[PBE] MnAs (space group Pnma), (100) surface, 8.1 Å film (remark: doubtful: it includes the strain energy of another functional's geometry): surface energy γ = 1.36 J m-2
[WC] Pb3C2Ge (space group P3m1), (11-20) surface plane, 3.9 Å film (remark: doubtful: it includes the strain energy of another functional's geometry): surface energy γ = 0.41 J m-2
[PET-OMat-S (machine-learned potential)] dinickel germanide (space group P63/mmc), (10-10) surface plane, 10.5 Å film: surface energy γ = 1.60 J m-2
[PBEsol] ZrTiPt2Si2 (space group Pmn21), (100) surface plane, 7.7 Å film: surface energy γ = 2.51 J m-2
[PBEsol] PtNi3 (space group C2/m), (100) surface, 12.7 Å film (remark: doubtful: it includes the strain energy of another functional's geometry): surface energy γ = 2.41 J m-2
[LDA] IrNiGeSi (space group Pmm2), (110) surface plane, 4.5 Å film (remark: doubtful: it includes the strain energy of another functional's geometry): surface energy γ = 1.38 J m-2
[PBEsol] C14 Mg2Y, (10-10) surface plane, 15.6 Å film: surface energy γ = 0.96 J m-2
[PBEsol] bct tin (space group I4/mmm), (100) surface plane, 11.9 Å film: surface energy γ = 0.58 J m-2; vs observed: Sn (I41/amd): mean surface energy 0.673 J/m² (at melting point, in vacuum, zero creep)
[PET-OMat-S (machine-learned potential)] copper disulfide (space group Pa-3), (001) surface plane, 11.4 Å film: surface energy γ = 0.15 J m-2
[PW91] Ti2N2O (space group Cmc21), (010) surface plane, 6.1 Å film (remark: doubtful: it includes the strain energy of another functional's geometry): surface energy γ = 1.41 J m-2
[MEAM (force field)] FeCoNi2 (space group Pmm2), (110) surface plane, 6.1 Å film: surface energy γ = 1.82 J m-2
[LDA] rock-salt YS (space group Fm-3m), (001) surface, 21.8 Å film (remark: doubtful: it includes the strain energy of another functional's geometry): surface energy γ = 0.85 J m-2